Computed values

orthorhombic Mn2SnO4 (space group #74) was studied in r2SCAN+U, where its electron effective mass along a equals 0.28 m₀, its electron effective mass along [001] equals 0.28 m₀ and its b-axis electron effective mass equals 0.31 m₀. tetragonal Ba4As2O (space group #107) was studied in r2SCAN+rVV10, where its conduction-band effective mass parallel to the ab plane equals 0.22 m₀ and its electron effective mass along [001] equals 0.88 m₀. Within r2SCAN, triclinic BaCu(CO3)2 (space group #2) is found to have a conduction-band effective mass at 8° from the a axis of 5.8 m₀ and an effective electron mass at 18° to the ab-plane normal of 38 m₀. Within r2SCAN, 2H-CuInO2 is found to have a conduction-band effective mass parallel to the ab plane of 0.48 m₀ and an electron effective mass along [001] of 0.58 m₀. tetragonal BaCu4TiO(PO4)4 (space group #90) was studied in r2SCAN, where its conduction-band effective mass parallel to the ab plane equals 6.8 m₀ and its electron effective mass along [001] equals 48 m₀. Within r2SCAN+rVV10, monoclinic CsRb2Pb2Br7 (space group #12) is found to have an electron effective mass along a of 0.22 m₀, a b-axis electron effective mass of 0.23 m₀ and an out-of-plane (⊥ ab) electron effective mass m* of 14 m₀. orthorhombic Na2LiAlSb2 (space group #72) was studied in r2SCAN+rVV10, where its electron effective mass along a equals 0.46 m₀, its b-axis electron effective mass equals 0.52 m₀ and its electron effective mass along [001] equals 0.87 m₀. Within r2SCAN, monoclinic CsAl(SeO4)2 (space group #12) is found to have a b-axis electron effective mass of 0.47 m₀, a conduction-band effective mass at 11° from the a axis of 0.67 m₀ and an effective electron mass at 11° to the ab-plane normal of 0.85 m₀. monoclinic Cs2PaI4Br2 (space group #12) was studied in r2SCAN+rVV10, where its electron effective mass along a equals 13 m₀ and its b-axis electron effective mass equals 29 m₀. Within r2SCAN, tetragonal Ba3GeO5 (space group #130) is found to have a conduction-band effective mass parallel to the ab plane of 0.48 m₀ and an electron effective mass along [001] of 0.41 m₀. Within r2SCAN+rVV10, Rb3Ce2BiTe6 (space group C2/m) is found to have a b-axis electron effective mass of 30 m₀ and an electron effective mass along a of 31 m₀. Within r2SCAN+rVV10, Mg2Ga2Se3S2 (space group P-3m1) is found to have a conduction-band effective mass parallel to the ab plane of 0.15 m₀ and an electron effective mass along [001] of 0.38 m₀. orthorhombic CsTaMoO6 (space group #74) was studied in r2SCAN, where its electron effective mass along a equals 1.3 m₀, its electron effective mass along [001] equals 5.3 m₀ and its b-axis electron effective mass equals 7.8 m₀. monoclinic Sr2AsH (space group #14) was studied in r2SCAN+rVV10, where its me* along [101] equals 0.56 m₀, its b-axis electron effective mass equals 1.3 m₀ and its me* along [10−1] equals 2.4 m₀. monoclinic K4Au2IBr (space group #10) was studied in r2SCAN+rVV10, where its b-axis electron effective mass equals 0.37 m₀, its conduction-band effective mass at 2° from the a axis equals 0.49 m₀ and its effective electron mass at 2° to the ab-plane normal equals 0.99 m₀. monoclinic Rb2Sb2OF10 (space group #14) was studied in r2SCAN, where its effective mass of electrons at an angle of 6° to [10−1] equals 0.92 m₀ and its electron effective mass perpendicular to that direction equals 0.84 m₀.